HSE06 + SOC run on zinc beryllium oxide ZnBe3O4 (I-42m, No. 121), positive charge carriers (holes) finished: Seebeck coefficient at 300 K and a carrier concentration of 1e+18 cm⁻³ = 656 μV/K, Seebeck coefficient at 300 K and a carrier concentration of 1e+19 cm⁻³ = 459 μV/K, Seebeck coefficient at 300 K and a carrier concentration of 1e+20 cm⁻³ = 265 μV/K, Seebeck coefficient at 300 K and a carrier concentration of 1e+21 cm⁻³ = 106 μV/K
r²SCAN + SOC run on MgB12C2 (C2/c, No. 15), conduction-band electrons finished: Seebeck coefficient at 300 K and a carrier concentration of 1e+18 cm⁻³ = -394 μV/K, Seebeck coefficient at 300 K and a carrier concentration of 1e+19 cm⁻³ = -206 μV/K, Seebeck coefficient at 300 K and a carrier concentration of 1e+20 cm⁻³ = -101 μV/K, Seebeck coefficient at 300 K and a carrier concentration of 1e+21 cm⁻³ = -44 μV/K